[PW91] monoclinic ordered Mg0.5Cd0.25Zn0.25S (space group Pm), P incorporated on the S sublattice (PS) (next to 3 Mg and 1 Zn), 1/16 substitution (remark: doubtful): net spin moment of the cell = 1 μB